Computed values

Crystal  Space group  Method  Result
9R-barium manganite  -  r2SCAN+U  splitting between the top valence band and the next same-spin band 0.02 eV
SrLaMnTaO6  Pc  r2SCAN+U  splitting between the top valence band and the next same-spin band 0.00 eV
RbCoF3  Pm-3m  r2SCAN+U  splitting between the top valence band and the next same-spin band 0.00 eV
tetragonal Bi2YbO4I  P4/mmm, no. 123  r2SCAN  splitting between the top valence band and the next same-spin band 0.15 eV
cubic rubidium silver ytterbium chloride Rb2AgYbCl6  Fm-3m, no. 225  r2SCAN+rVV10  splitting between the top valence band and the next same-spin band 0.00 eV
Mn5(HAsO4)2(AsO4)2·4H2O  C2/c  r2SCAN+U  splitting between the top valence band and the next same-spin band 0.00 eV; energy offset to the valence-band maximum of the other spin channel 0.35 eV
monoclinic cesium copper manganese chloride Cs2Cu2MnCl6  C2/m, no. 12  r2SCAN+U+rVV10  splitting between the top valence band and the next same-spin band 0.02 eV
tetragonal lithium actinium cobalt oxide LiAc2CoO6  I4/mmm, no. 139  r2SCAN+U  splitting between the top valence band and the next same-spin band 0.00 eV
orthorhombic RuBr2Cl2  Cmmm, no. 65  r2SCAN+rVV10  splitting between the top valence band and the next same-spin band 0.27 eV
monoclinic strontium dysprosium ruthenium oxide Sr2DyRuO6  P2_1/c, no. 14  r2SCAN  splitting between the top valence band and the next same-spin band 0.14 eV
HoCu3Fe4O12  Im-3  r2SCAN+U  splitting between the top valence band and the next same-spin band 0.00 eV
orthorhombic FeEuOSe  Cmc2_1, no. 36  r2SCAN  splitting between the top valence band and the next same-spin band 0.00 eV